Q: What does HSE06 on r2SCAN geometries give for an O atom (bonded to 2 Ga and 1 Zn; 2.76 Å from the defect) at an O vacancy (charge 0; the missing O was bonded to 3 Ga; nearest metals Ga at 1.4 Å, Ga at 2.2 Å, Ga at 2.8 Å, Zn at 3.3 Å and Ga at 3.3 Å) in amorphous gallium zinc oxide with an atomic Ga:Zn ratio of 2:1 (remark: such values missed their lab check; a learned potential made the glass)?
A: The electric quadrupole coupling constant C_Q of the O-17 nucleus is 6.39 MHz.

Q: What does r2SCAN on HSE06 geometries give for the complex formed by F on the O site and N on the O site in baddeleyite (zirconia) (charge +1, spin 1/2, on the O site with 3 Zr at a mean 2.09 Å and the O site with 3 Zr at a mean 2.09 Å, about C1 symmetry, nucleus: Zr with 5 O at 2.05 to 2.22 Å, 1 N at 2.13 Å and 1 F at 2.35 Å, 2.13 Å from the atom with the most spin) (remark: this charge is never the stable one)?
A: The net unpaired spin inside the atomic Voronoi polyhedron is -0.007 electrons.

Task: estimate the r2SCAN+rVV10 result for the band of the rock of CH3 bonded to C (mixed with the C-C stretch of CH3 bonded to C; the 3rd highest in wavenumber of 3 such; 2 modes per cell) at the reacting site before the step O-SiH2(NHtBu)* + H2O → O-SiH2(OH)* + tBuNH2 (earlier: SiH2(NHtBu)2 binds at O-H and loses NHtBu as tBuNH2) on amorphous InGaZnO4 with 6.9 OH per nm² (1.2 nm² cell) (remark: one small patch, and a learned potential made the glass).
Answer: fraction of the band's vibrational character from the assigned motion 70 %

Q: What does rev-vdW-DF2 with HSE06 band edges give for Pb on the Sb site in rhombohedral antimony telluride (space group R-3m) (using elemental reference phases for the atomic chemical potentials) (remark: an unsure finite-size correction; not checked against measurements)?
A: The defect formation enthalpy with the Fermi energy at midgap is -0.55 eV and the most stable charge state with the Fermi level at midgap is -1 e.

Task: estimate the DFT-HSE06 result for near-interface In_Si in an a-SiO2/a-InGaZnO4 stack (2.1 Å into the amorphous SiO2 from interface 1, at a site bonded to 4 O, Fermi level at the VBM of amorphous InGaZnO4, against tetragonal In and Si) (remark: one site in one model; includes a wider rearrangement of the stack; not converged with the cell's size; its depth differs with its charge; a hybrid's energy for a metal is a doubtful reference; not checked against measurements).
Answer: formation energy, charge state +1 6.03 eV

Q: What does optB86b-vdW give for a bilayer of α-In2Se3-type Al2Se3 (fourfold side up) on α-In2Se3-type Al2Se3 (fourfold side down) sliding from AbBcA BcAaB to AbBcA CaBbC stacking (sites lettered from the bottom, anions in capitals) (remark: not checked against measurements)?
A: The a (constrained to the monolayer lattice constant aML) is 3.761 Å.

Task: estimate the r2SCAN on HSE06 geometries result for the complex formed by Sc on the Hf site and Y on the Zr site in ordered Hf0.5Zr0.5O2 (space group Pc) (polar orthorhombic phase, Hf and Zr in alternate (001) planes, charge -1, spin 1/2, about C1 symmetry, nucleus: Zr with 7 O at 1.99 to 2.27 Å, 3.13 Å from the atom with the most spin) (remark: this charge is never the stable one; the isotropic part lacks core polarization; in a test radical the isotropic part was over 25% off the all-electron value).
Answer: axial hyperfine parameter b of ⁹¹Zr (defined by A∥ = a + 2b) -0.28 MHz

Q: What does LDA on PBEsol geometries give for a random distribution of Mg on the Ti sublattice of titanium disilicide (TiSi2) (space group Fddd) (9% of Ti sites, equivalent to 2.9 per 100 total lattice sites)?
A: The density of states at the Fermi level is 0.38 states/(eV atom).

Q: What does DFT-PBEsol give for the Fe adatom on single-layer 1T-HfS2 (remark: the same calculation in r2SCAN+rVV10 missed its lab check on barriers)?
A: The Ed (hopping, easiest direction) is 1.420 eV.

Q: What does r2SCAN+rVV10 give for pyridine adsorbed on β-Si3N4(0001) with 6.0 Cl and 6.0 NH per nm² (undissociated, 0.67 molecules/nm²)?
A: The surface preparation energy (distortion to the adsorption geometry) is 0.00 eV, the adsorbate preparation energy is 0.00 eV, the adsorbate-slab interaction energy, excluding deformation energies is -0.33 eV and the nonlocal dispersion component of E_ads is -0.22 eV.

Task: estimate the r2SCAN-D4/SMD//B3LYP-D4 result for the aqueous cleavage of the In-O bond of In(OH)2(H2O)-OSi(OH)3 (a cluster model of a silicate of In) by HF2⁻ (3 further explicit waters, etchant at 1 mol/L, a path on which the metal first binds the new group) (remark: this method missed its lab check; includes the metal's uptake of water; the metal may hold too few waters; forms with a further bridge, which can be much lower, were left out).
Answer: relative Gibbs energy of IM3 (bond unbroken, new non-aqua ligand on the metal center, separated reactants = 0, 25 °C) -69.2 kJ/mol, G_rel of the 4th TS (In–O bond-breaking step, 25 °C, separated reactants as reference) -48.7 kJ/mol and G(product complex) − G(separated reactants) at 25 °C -72.5 kJ/mol

Task: estimate the DFT-r2SCAN result for the complex formed by H at an interstitial site and H at an interstitial site in CuAu-I ordered In0.5Ga0.5As (In and Ga in alternate (001) planes (the real alloy is mostly random), charge 0, Cs symmetry, local vibrational mode: the 2nd highest of 4, mainly a rattling of the whole H2 molecule) (remark: less sure, as it changed much with one k-point).
Answer: harmonic isotopic wavenumber shift for H → D substitution at both H sites of the defect -178.4 1/cm and ν(H)/ν(D) (harmonic, H → D at both defect H atoms) 1.402

Q: What does optB88-vdW//rev-vdW-DF2 give for the reaction Mo(NH2)Br4* + H* → Mo(NH2)Br3* + HBr* on Mo/N-terminated β-Mo2N(001) (remark: the same calculation in rev-vdW-DF2 missed its lab check; the path's real top is probably higher; only an estimate, as no saddle converged)?
A: The Ea relative to separately adsorbed reactants is 2.29 eV.

Q: What does harmonic transition-state theory on RPBE//rev-vdW-DF2 give for the reaction H2* + F* → HF* + H* on Si-terminated Mo5Si3(110) (remark: DFT didn't follow the whole path)?
A: The log10 of the forward reaction rate per site in s⁻¹ at unit coverages and 200 °C is -1.1, the log10 of the forward reaction rate per site in s⁻¹ at unit coverages and 300 °C is 0.9, the log10 of the forward reaction rate per site in s⁻¹ at unit coverages and 400 °C is 2.3 and the log10 kb (s⁻¹ per site, unit coverages) at 300 °C is 7.0.

Q: What does DFT (LDA) give for ZrO2 in the tetragonal P42/nmc phase with 3.12% barium and 3.12% tungsten substitution on the cation sublattice (fully relaxed, single Zr30BaWO64 SQS) (remark: the same calculation in r2SCAN+rVV10 missed its lab check)?
A: The energy relative to the polar o-phase (Pca2_1) is 1.1 meV per formula unit.

Task: estimate the LAK on r2SCAN geometries result for an In atom (bonded to 5 O; 3.99 Å from the defect) at interstitial H (charge +1; as a hydroxyl; nearest metals Zn at 2.3 Å, Zn at 2.5 Å, Zn at 2.8 Å, Ga at 3.1 Å and Zn at 3.1 Å) in amorphous In-Ga-Zn oxide (In:Ga:Zn = 3:1:2) (remark: such values missed their lab check, which had only other elements; a learned potential made the glass).
Answer: QCC C_Q for In-115 -156 MHz

Task: estimate the PBEsol on HSE06 geometries result for an O vacancy with added 2 F (charge 0; 5.5 Å into the amorphous In2O3 from the interface; nearest its centre are In at 1.3 Å, F at 1.4 Å and O at 2.1 Å) in a stack of amorphous HfO2 on amorphous In2O3 (remark: atoms' shifts narrowly missed their lab check; one small model of the interface; includes a wider rearrangement of the stack).
Answer: initial-state O 1s XPS shift produced by the defect at a single atomic site 5.8 Å from its center 0.16 eV

Task: estimate the LAK on r2SCAN geometries result for an O atom (bonded to 3 Ga; 3.78 Å from the defect) at an O vacancy (charge +2; the missing O was bonded to 1 In and 2 Ga; nearest metals Ga at 2.4 Å, In at 2.5 Å, Ga at 2.5 Å, In at 3.1 Å and Ga at 3.6 Å) in amorphous indium gallium oxide with an atomic In:Ga ratio of 1:2 (remark: such values missed their lab check; a learned potential made the glass; includes a lasting rearrangement of the glass).
Answer: electric quadrupole coupling constant C_Q of the O-17 nucleus 6.45 MHz

Q: What does DFT-r2SCAN give for BAs (space group F-43m) (in biaxial tension in (111), equal strains in the plane, free along its normal)?
A: The d(B–As) of the most stretched bond at biaxial strain ε = 0% is 2.072 Å, the d(B–As) of the most stretched bond at biaxial strain ε = 0.8% is 2.085 Å, the d(B–As) of the most stretched bond at biaxial strain ε = 2% is 2.105 Å, the d(B–As) of the most stretched bond at biaxial strain ε = 4% is 2.139 Å, the d(B–As) of the most stretched bond at biaxial strain ε = 6% is 2.174 Å and the d(B–As) of the most stretched bond at biaxial strain ε = 8% is 2.209 Å.

Task: estimate the LC-ωPBE-D3(BJ)/SMD//B3LYP-D4 result for the aqueous etch step in which HF2⁻ breaks the Si-N bond of SiF2-NH in silicon nitride modeled as the ring cluster SiF2NH(SiH2NH) (extra explicit waters: 3, etchant: 1 M, mechanism: associative, path: alternative to the lowest found) (remark: this method missed its lab check; ωB97M-V's Si-N barriers are far below those from measured etch rates).
Answer: ΔG‡ at 25 °C (maximum rise in G from the reactants or any prior minimum) 32.5 kJ/mol

Q: What does HSE06-D3(BJ)//r2SCAN+rVV10 give for the ligand transfer F* + SiHCl(CH3)2 → Cl* + SiHF(CH3)2, which hands Cl to a top Ga atom (originally bonded to 3 N and 3 F) on GaN(0001) with three F for every four top Ga atoms (surface area of 1.40 nm² per cell) (remark: r2SCAN+rVV10 missed its lab check on barriers; a barrierless path may exist; a higher saddle may lie on the way; the polar slab has an unscreened field)?
A: The barrier height measured from the adsorbed state is 0.65 eV, the ETS − E_separated reactants is -1.04 eV and the barrier for the reverse step, starting from the adsorbed products is 0.99 eV.

Task: estimate the DFT-HSE06 result for B at an interstitial site in YAl3N4 (space group Cm) (chemically ordered alloy) (remark: a lower state may be missing; the guest may have taken a host atom's site; a charge may not be stable; this method missed its lab check on levels).
Answer: FWHM at room temperature of the luminescence from hole capture by a centre of charge +2 0.57 eV

Task: estimate the ωB97X-D3(BJ) result for the protolysis of CpRh(C2H4)2 by HBr in the gas phase, giving Rh(C2H4)2Br and cyclopentadiene.
Answer: Rh–C bond distance (reacting bond, first reactant) 2.20 Å, Mayer bond order of the reacting Rh-C bond in the first reactant 1.83, q_Hirshfeld(Rh) in the first reactant 0.37 e, reacting H-Br bond distance in reactant 2 1.42 Å and MBO(H–Br) for the reacting bond in the second reactant 0.99

Task: estimate the rev-vdW-DF2 result for Al(N(CH3)2)3I on an Al-terminated D0₂₃-ZrAl3(110) slab.
Answer: q_ads (Bader) -0.96 e, Δφ on adsorption at 2.45 nm² per adsorbate -0.31 eV and maximum harmonic vibrational wavenumber of the adsorbate 3025 1/cm